Zr3Cd3O in Fd-3m was studied in DFT (r2SCAN), where its bulk modulus equals 119 GPa.
Within DFT (r2SCAN), the (110) face of Ca₂PbN₂ in P4₂/mbc, tetragonal is found to have a surface energy of 0.59 J/m2.